formula; symmetry; case; theory; remark; isotropic component of the ¹⁷⁷Hf hyperfine tensor [MHz]; ¹⁷⁷Hf anisotropic hyperfine parameter b (A∥ = a + 2b) [MHz]
monoclinic hafnium(IV) oxide; P2_1/c; N–In defect pair (N_O–In_Hf), charge -1, spin 1/2, on the O site with 3 Hf at a mean 2.08 Å, about C1 symmetry, nucleus: Hf with 6 O at 2.04 to 2.25 Å and 1 N at 2.16 Å, 2.16 Å from the atom with the most spin; PBEsol on HSE06 geometries; "this charge is never the stable one; the isotropic part lacks core polarization"; -21.1; -0.46
HfZrO4; Pc; La on Zr's site next to Ta on Hf's site, polar orthorhombic phase, Hf and Zr in alternate (001) planes, charge +1, spin 1/2, about C1 symmetry, nucleus: Hf with 7 O at 2.01 to 2.33 Å, 2.08 Å from the atom with the most spin; HSE; "a lower, rearranged state exists; the isotropic part lacks core polarization"; -24.8; -1.03